Computed values

| Compound | Case | Method | Remark | Result |
|---|---|---|---|---|
| an O vacancy holding one H in amorphous InGaZnO4 | mean over 4 sites with 3 In + 1 Ga around the site | HSE | a learned potential made the glass; not checked against measurements; in r2SCAN it would probably ionise first at some sites | lowest Eb, metal-bound H → OH, single hop, charge +1 1.26 eV |
| two H trapped at one O vacancy in amorphous In–Ga–Zn–O with an In:Ga:Zn cation ratio of 3:2:1 | averaged over sites | HSE06 (relaxed in HSE06) | a learned potential made the glass; not checked against measurements; in r2SCAN it would probably ionise first at some sites | lowest Em for one H jump from metal to metal, charge 0 0.74 eV; minimum activation barrier for one-step conversion of two M–H bonds to one M–H bond and one O–H bond at charge 0 1.33 eV |